Simulation summary

cubic Hf1 Mo1 (space group Pm3̄m, cubic) by DFT (r2SCAN) => signed spin polarisation of the current (majority +, minority −) 0.00 %, minimum plasma frequency over all directions 8.43 eV, max. eigenvalue of the ωp tensor 8.43 eV, ρλ product 4.0 10⁻¹⁶ Ω m², ρ0λ along the optimal transport axis 4.0 10⁻¹⁶ Ω m², ρ0λ along the worst transport axis 4.0 10⁻¹⁶ Ω m²
TlAgS (space group Pnma) by DFT (r2SCAN) => compression modulus 34 GPa
rhombohedral ordered Ga₀.₂Al₀.₈As (space group R3m, rhombohedral) by r2SCAN+rVV10 => crystal density 4.04 g/cm3, formation energy ΔEcp relative to the most competing phases 4 meV atom⁻¹, E_coh 3.90 eV per atom
monoclinic Cl6 Cu2 Ga2 Hg3 S2 (space group C2/c, monoclinic) by HSEsol => calculated Eg (direct) 2.53 eV, calculated E_gap with SO coupling 2.58 eV, crystal density 4.61 g/cm3, formation energy ΔEcp relative to the most competing phases 34 meV atom⁻¹
orthorhombic Ag1 Al1 Se1 Te1 (space group I2₁2₁2₁, orthorhombic) by r2SCAN+rVV10 => magnetic moment per atom 0.00 Bohr magnetons per atom
monoclinic Pd3 Se4(001) (space group C2/m, monoclinic) by DFT (LDA) => specific surface energy 0.60 J/m^2
cubic Ag1 Cs1 Si1 Te3 (space group P2₁3, cubic) by DFT (r2SCAN) => G 4 GPa, E 12 GPa
triclinic ordered Zr₀.₅Ti₀.₅Pt (space group P1̄, triclinic) by DFT-PBEsol => V/N 17.3 Å3/atom
hexagonal ordered NiGa₀.₅Al₀.₅ (space group P6̄m2, hexagonal) by DFT (r2SCAN) => magnetic moment per atom 0.00 Bohr magnetons per atom
hexagonal Li3 N1 O3 U1 (space group P6₃/mmc, hexagonal) by DFT (r2SCAN) => magnetic moment per atom 0.00 Bohr magnetons per atom
Cu4ZnFeGe2S8 (space group Amm2) by DFT (r2SCAN) => G 36 GPa, E 94 GPa
orthorhombic As4 Sr5 (space group Cmce, orthorhombic) by r2SCAN+rVV10 => G 26 GPa, E 65 GPa